Si(100)-(2×1), with one OH and one H on each dimer, and every OH on the same side of the row, band of the Mo-O stretch of O bonded to Mo and Si (mixed with the Si-O stretch of O bonded to Mo and Si; motion of the slab's own bonds; one mode per cell) at the reacting site after the step O-H* + MoO2Cl2 → O-MoO2Cl* + HCl, 1.2 nm² cell / rev-vdW-DF2 (remark: the product may have lower forms) / harmonic vibrational wavenumber ν̃ 529 cm^-1
gaseous AsH(OH)⁺, singlet, cation of: hydrido(hydroxo)arsenic / ωB97X-D3(BJ) / ω_harm (mode 1 of 6, numbered by increasing wavenumber) 779 cm^-1 / ω_harm (mode 2 of 6, numbered by increasing wavenumber) 838 cm^-1 / ω_harm (mode 3 of 6, numbered by increasing wavenumber) 887 cm^-1 / ω_harm (mode 4 of 6, numbered by increasing wavenumber) 1030 cm^-1 / ω_harm (mode 5 of 6, numbered by increasing wavenumber) 2270 cm^-1 / ω_harm (mode 6 of 6, numbered by increasing wavenumber) 3734 cm^-1
bare ruthenium (0001) substrate, band of the bend of CH bonded to two C and Ru (mixed with the bend of NH bonded to C and Ru; C-C stretch of CH bonded to two C and Ru; the 7th highest in wavenumber of 7 such; 5 modes per cell) at the reacting site after the step aniline → NHPh* + H* (aniline dissociates at a bond to H), computational cell 1.0 nm² in area / rev-vdW-DF2 (remark: such values missed their lab check in r2SCAN+rVV10; the product may have lower forms) / harmonic freq. (intensity-weighted avg.) 763 cm^-1
SiO2(101) (α-cristobalite, 4.9 single silanols/nm²), band of the bend of CH bonded to two C and Hf (mixed with the C-C stretch of CH bonded to two C and Hf; the 3rd highest in wavenumber of 5 such; 2 modes per cell) at the reacting site before the step O-Hf(C5H5)(NMe2)2* → O-HfH(C5H5)(NMe2)* + MeN=CH2 (earlier: HfCp(NMe2)3 binds at O-H and loses NMe2 as HNMe2), computational cell 1.6 nm² in area / r2SCAN+rVV10 (remark: such values missed their lab check in r2SCAN+rVV10) / harmonic freq. (intensity-weighted avg.) 1032 cm^-1 / harmonic wavenumber after deuteration (H → D) 786 cm^-1
AlN(10-10), with one NH2 on each top Al and one H on each top N, band of the N-H stretch of hydrogen-bonded NH bonded to three Al (one mode per cell) at the reacting site after the step N-H* + MoO2Cl2 → N-MoO2Cl* + HCl, 0.9 nm² cell / DFT-PBEsol (remark: the product may have lower forms) / harmonic vibrational wavenumber ν̃ 2995 cm^-1
m-zirconium oxide, C atom occupying an O lattice site paired with H in an interstitial position, charge -1, at a 4-fold site of O, C1 symmetry, local vibrational mode: the highest of 2, mainly a stretch of C-H / PBEsol at r2SCAN's lattice (remark: the structure may be metastable in r2SCAN) / ω_harm 2831 cm^-1
α-gallium mononitride, F atom occupying a N lattice site paired with a F atom occupying a N lattice site, charge +2, C1 symmetry, local vibrational mode: the highest of 2, in a phonon gap / DFT-r2SCAN (remark: its lab check passed, but had no case like this) / ω_harm 379 cm^-1
InGaZnO4 (P2/m), Al on Ga's site next to a vacancy of O, Ga and Zn ordered in rows, charge +2, C1 symmetry, local vibrational mode: the 2nd highest of 4 / PBEsol at r2SCAN's lattice (remark: its lab check passed, but had no case like this; the structure may be metastable in r2SCAN) / ω_harm 763 cm^-1
(0001)-oriented β-Si3N4 with 6.0 NH2 and 6.0 NH surface species per nm², band of the N-H stretch of hydrogen-bonded NH bonded to two Si (mixed with the antisymmetric C-H stretch of CH2 bonded to C and Si; the lower in wavenumber of 2 such; 2 modes per cell) at the reacting site after the step N-H* + Si(nPr)Cl3 → N-Si(nPr)Cl2* + HCl, computational cell 1.5 nm² in area / r2SCAN+rVV10 (remark: such values missed their lab check in r2SCAN+rVV10; the product may have lower forms) / harmonic freq. (intensity-weighted avg.) 3042 cm^-1 / harmonic wavenumber after deuteration (H → D) 2237 cm^-1
hydroxyl-terminated monoclinic HfO2(-111) with 2.3 terminal and 2.3 bridged OH per nm², band of the symmetric C-H stretch of CH3 bonded to C (one mode per cell) at the reacting site after the step OH* + EtSH → SEt* + H2O, computational cell 1.3 nm² in area / rev-vdW-DF2 (remark: such values missed their lab check in r2SCAN+rVV10; the product may have lower forms) / harmonic vibrational wavenumber ν̃ 2929 cm^-1
wurtzite zinc monoxide, Sn atom occupying a Zn lattice site paired with H in an interstitial position, charge +1, Cs symmetry, local vibrational mode: the highest of 4, mainly a stretch of O-H / RPBE at r2SCAN's lattice / ω_harm 3433 cm^-1
Ge(001)-(2×1) surface terminated with hydrogen except at the reaction site, band of the Ge-Si stretch of SiH3 bonded to Ge (2 modes per cell) at the reacting site after the step Si2H6(g) → SiH3* + SiH3* (at the two atoms of one dimer (bare Ge and bare Ge)), computational cell 2.6 nm² in area / DFT-PBEsol (remark: the product may have lower forms) / harmonic freq. (intensity-weighted avg.) 337 cm^-1